Computed values

- Th$_{2}$MnN$_{3}$ (C2/m, no. 12): LDA ΔE$_{f}$ -1.65 eV atom⁻¹
- ordered Na$_{0.5}$Li$_{0.5}$AsSe$_{2}$ (Cm, no. 8): PBEsol+D3 (remark: doubtful: it includes the strain energy of another functional's geometry) ΔE$_{f}$ -0.57 eV atom⁻¹
- BaAl$_{2}$SnO$_{6}$ (R3, no. 146): SCAN (remark: doubtful: it includes the strain energy of another functional's geometry) ΔE$_{f}$ -2.70 eV atom⁻¹
- zinc-blende GaN (F-43m): MACE-MPA-0 (machine-learned potential) ΔE$_{f}$ -0.52 eV atom⁻¹; vs measured: GaN (P63mc): formation enthalpy = -37.7 kcal/mol (N2 equilibrium pressure)